Simulation summary

Q: What does r2SCAN+rVV10 give for the etch step (*N)2(*NH)Si(NH2) + HF(g) → (*N)2(*NH)SiF + NH3(g) (HF replacing NH2, with a neighbouring group of the surface as the proton's relay) on (0001) surface of β-Si3N4 with 6.0 NH2 nm⁻² and 6.0 NH nm⁻² (in-plane supercell area: 1.50 nm2)?
A: The d(Si–F) of the new bond in the product is 1.62 Å and the d(N–H) of the new bond in the product is 1.01 Å.

Q: What does r2SCAN+rVV10 give for the etch step (*Si)2(*SiH)SiF + HF(g) + NH3(g) → (*Si)2SiF2 + *SiH2 + NH3(g) (HF breaking the Si-Si dimer bond, with NH3 as the proton's relay) on mono-H-terminated Si(100)-(2×1) (one H bonded to each dimer atom) (in-plane supercell area: 1.18 nm2)?
A: The d(Si–F) of the new bond in the product is 1.60 Å and the d(Si–H) of the new bond in the product is 1.48 Å.

Q: What does r2SCAN+rVV10 give for the etch step (*O)3Si(CH3) + HF(g) → (*O)3SiF + CH4(g) (HF replacing CH3) on α-cristobalite SiO2(101) with 4.9 Si-CH3 per nm² (in-plane supercell area: 1.63 nm2)?
A: The d(Si–F) of the new bond in the product is 1.58 Å.